Within r2SCAN, ScRuRhSb (F-43m) is found to have a states at Fermi level with spin-orbit coupling of 0.40 per eV per atom.
Sc₃Hf₂Sb₃ (P6₃/mcm) was studied in r2SCAN, where its colour CIELAB (L*) equals 71, its colour CIELAB (a*) equals 0.00, its colour CIELAB (b*) equals 2 and its colour CIELAB (C*) equals 2.
Within r2SCAN, Pd3Bi2Se2 (I213) is found to have an interband ε2 (0.5 eV) of 48, an interband ε2 (0.75 eV) of 47, an interband ε2 (1 eV) of 40, an interband ε2 (1.25 eV) of 28, an interband ε2 (1.5 eV) of 21 and an interband ε2 (2 eV) of 17.
Within r2SCAN, sodium phosphanide (NaPH₂) (C2/c) is found to have a mean Bader basin volume (Na) of 10.2 Å³, a mean Bader basin volume (P) of 30.4 Å³ and a mean Bader basin volume (H) of 9.7 Å³.
C₁₄H₁₄N₄O₃S (P2₁) was studied in r2SCAN+rVV10, where its mean electron mass equals 2.90 m_e.
Within r2SCAN, Y₆Zn₅Ge (Cmmm) (remark: metallic, and in good metals electrons carry most of the heat) is found to have a bulk over shear modulus of 1.74, a longitudinal sound speed of 4.58 km/s, a transverse sound speed of 2.61 km/s, a mean sound speed of 2.90 km/s, a Debye temperature of 306 K and a minimum lattice thermal conductivity of 0.68 W/(m K).
SmAgAs₂ (Pnma) was studied in r2SCAN, where its nearest neighbours (As–As) equals 2.58 Å, its nearest neighbours (Ag–As) equals 2.77 Å and its nearest neighbours (Sm–As) equals 2.99 Å.
C₇H₇Cl₂NO₂S (P-1) was studied in r2SCAN+rVV10, where its gap slope with pressure equals -107 meV/GPa, its calculated gap slope with log volume equals 1.30 eV, its calculated least direct gap slope with log volume equals 1.04 eV and its hydrostatic bulk modulus equals 12.2 GPa.